Computed values

formula  symmetry  case  method  remark  result
Ba₂LaNbO₆  P4/mmm  under 7.5 GPa  revTPSS  -  density of states within about 0.2 eV of the Fermi energy 0.183 states/eV per atom
Co₅AuSn₂  Amm2  -  DFT-PBEsol  -  density of states within about 0.2 eV of the Fermi energy 1.345 states/eV per atom; spin polarization P close to the Fermi level -58.74 %; largest local magnetic moment (spin contribution) 1.376 μ_B
ZnSiN₂ (zinc silicon nitride)  P-6m2  under 6 GPa  DFT-PBEsol  -  density of states within about 0.2 eV of the Fermi energy 0.356 states/eV per atom; Fermi velocity averaged over the Fermi surface 3.937 10⁵ m/s
CuPt-ordered InGaSb2  R3m  -  DFT-PBEsol  -  density of states within about 0.2 eV of the Fermi energy 0.022 states/eV per atom
PtPdMn₄  R-3m  -  DFT-PBE  not the ground state  density of states within about 0.2 eV of the Fermi energy 0.829 states/eV per atom; spin polarization P close to the Fermi level -59.21 %; largest local magnetic moment (spin contribution) 3.833 μ_B
Hf4CN2  I4/mmm  -  LAK  -  density of states within about 0.2 eV of the Fermi energy 0.417 states/eV per atom
Sn₂Pb₃Si₃  Pm  -  SCAN  -  density of states within about 0.2 eV of the Fermi energy 0.389 states/eV per atom
TaB (tantalum monoboride)  Fm-3m  -  PBEsol+SOC  -  density of states within about 0.2 eV of the Fermi energy 0.200 states/eV per atom; Fermi velocity averaged over the Fermi surface 5.403 10⁵ m/s